Ba$_{2}$ScAlTe$_{5}$ (Cmc2$_{1}$), start: r²SCAN by GW (G₀W₀@r²SCAN) => calculated band gap 2.22 eV
LaLu$_{3}$O$_{6}$ (Pmc2$_{1}$) by HSE06 => calculated band gap 5.99 eV
K$_{5}$AlSe$_{4}$ (P$\bar{4}$2m) by HSE06 => calculated band gap 2.49 eV
Ta$_{2}$VCo (Fm$\bar{3}$m) by r2SCAN => calculated band gap 0.00 eV
ordered Cs$_{0.5}$K$_{0.5}$Sn (C2/c) by HSE06 => calculated band gap 1.13 eV
TlAgSe (Pnma) by an optimally tuned hybrid with spin-orbit coupling => calculated band gap 0.83 eV
Rb$_{2}$PtTe (Cmcm) by r²SCAN+rVV10 => calculated band gap 0.94 eV
LiPF$_{6}$ (P312) by HSE06 => calculated band gap 10.58 eV
β-Ga$_{2}$Se$_{3}$ (Cc) by DD-RSH-CAM with spin-orbit coupling => calculated band gap 2.47 eV [measured: band gap = 2.04 eV (β, 77 K, indirect, electroabsorption)]
CsNaAu2S2 (Cmme) by HSE06 => calculated band gap 2.87 eV
IrOsSbTe3 (P21) by HSE06 => calculated band gap 0.64 eV
Fe$_{5}$F$_{14}$ (P$\bar{1}$) by r²SCAN+U => calculated band gap 0.91 eV